Computed values

When InLa$_2$Sn$_9$ (P4/mmm) is calculated with r2SCAN, the interband ε2 (0.5 eV) is 206, the interband ε2 (0.75 eV) is 140, the interband ε2 (1 eV) is 103, the interband ε2 (1.25 eV) is 63, the interband ε2 (1.5 eV) is 39 and the interband ε2 (2 eV) is 23.

When Br$_4$OW (I4/m) is calculated with r²SCAN+rVV10, the hole mass (in the ab plane) is 1.5 m_e and the hole mass (along c) is 1.2 m_e.

When Y6C2NS3 (C2/m) is calculated with r2SCAN, the mean Bader charge (Y) is 1.86 e, the mean Bader charge (C) is -2.31 e, the mean Bader charge (N) is -2.01 e and the mean Bader charge (S) is -1.51 e.

When Cl$_6$NaTl$_2$V (C2/m) is calculated with r²SCAN+U+rVV10, the mean Bader charge (Na) is 0.87 e, the mean Bader charge (Tl) is 0.79 e, the mean Bader charge (V) is 1.77 e and the mean Bader charge (Cl) is -0.70 e.

We ran r²SCAN+U on BaCr$_2$GaO$_8$ (P-3) and found that its magnetisation is 0.069 T and its spin polarisation at Fermi level is 100 %.

When As$_4$GeHg$_2$Si (I-4) is calculated with r²SCAN+rVV10, the elastic constant (C11) is 98.9 GPa, the elastic constant (C12) is 51.0 GPa, the elastic constant (C13) is 54.1 GPa, the elastic constant (C33) is 88.5 GPa, the elastic constant (C44) is 44.2 GPa and the elastic constant (C66) is 43.1 GPa.

When the 121Sb nuclear gamma resonance (NGR) spectrum of Sb$_3$Te (Cmcm) is calculated with r²SCAN+rVV10, the mean isomer shift against InSb is -3.12 mm/s.

When As$_2$Ba$_2$Ge (P2$_1$/c) is calculated with r²SCAN+rVV10 shifted to the HSE06 gap, the refractive index at 589 nm (perpendicular to the bc plane) is 3.29, the refractive index at 589 nm (along b) is 3.48 and the refractive index at 589 nm (along c) is 4.29.